First-principles data

Q: What does HSE give for niobium-site bismuth in rhombohedral lithium niobate (R3c, rhombohedral) (with the pure elements as reservoirs) (remark: a hybrid suits this metal reservoir poorly; not checked against measurements)?
A: The defect formation energy E^f for a mid-gap Fermi level is 7.73 eV, the favoured charge state with the Fermi energy at the middle of the band gap is 0.00 e, the formation energy in the +4 charge state with the Fermi level at the valence band maximum is 3.05 eV, the formation energy in the 0 charge state with the Fermi level at the valence band maximum is 7.73 eV and the formation energy in the -2 charge state with the Fermi level at the valence band maximum is 13.47 eV.